First-principles data

Calculations on KBiSn2O6 (space group P4/mmm) with HSE03 yield a calculated VBM–CBM gap of 3.13 eV. With PBE+D3(BJ), we obtain for CdSnO$_{2}$ (space group P4mm, tetragonal) a calculated VBM–CBM gap of 0.62 eV. Calculations on zinc blende gallium phosphide (space group F-43m, cubic) with HSE06+D3(BJ) yield a calculated VBM–CBM gap of 2.30 eV. Measurements on GaP (F-43m) find a band gap of 2.2 eV (p-type). Calculations on a sheet of As4Se3S3 (+2% uniaxial strain along a shortest lattice vector, other dimensions held) with HSE06 yield a calculated VBM–CBM gap of 2.93 eV. Calculations on a sheet of Mo2Se3Te with PBE yield a calculated VBM–CBM gap of 1.32 eV. With PBE, we obtain for Sc$_{8}$AlInN$_{10}$ (space group P-1, triclinic) a calculated VBM–CBM gap of 0.51 eV. With r²SCANh, we obtain for Mg2CdZnO4 (space group Cm) a calculated VBM–CBM gap of 2.64 eV. With HSEsol, we obtain for K$_{2}$O$_{6}$BrCl (space group R3m, rhombohedral) (+2.4% [1-100] uniaxial strain) a calculated VBM–CBM gap of 5.83 eV.